Computed values

Within RPBE, an individual Ag adatom on Co(0001) at +3% (tensile) in-plane biaxial strain is found to have a shortest distance to an Co atom at the most stable adsorption site of 2.67 Å, a height above the topmost atom of the clean surface at the most stable adsorption site of 2.20 Å, a net atomic charge from Bader analysis at the most stable site of -0.04 e, a magnitude of the adatom's Hirshfeld magnetic moment (spin only) at the lowest-energy site of 0.00 μB and an energy in the hcp hollow less that in the fcc hollow of -0.008 eV.